Simulation summary

3C-SiC (F-43m), Ga on Si's site, 3C polytype, charge 0, spin 1/2, about C3v symmetry, nucleus: Si with 4 C at 1.88 to 1.89 Å, 3.47 Å from the atom with the most spin, mean of 3 alike by PBEsol on HSE06 geometries (remark: the isotropic part lacks core polarization) => isotropic ²⁹Si hyperfine coupling a 4.04 MHz, axial ²⁹Si hyperfine coupling b (A∥ = a + 2b) -0.20 MHz
diamond cubic elemental silicon, bismuth–vacancy pair, charge +1, spin 1, about Cs symmetry, nucleus: Si with 3 Si at 2.34 to 2.37 Å and 1 Bi at 2.77 Å, 4.52 Å from the atom with the most spin by DD-PBE0 on HSE06 geometries (remark: the ground state is unsure; rough, as it's sensitive to the k-mesh; the isotropic part lacks core polarization) => isotropic ²⁹Si hyperfine coupling a -4.77 MHz, axial ²⁹Si hyperfine coupling b (A∥ = a + 2b) -2.01 MHz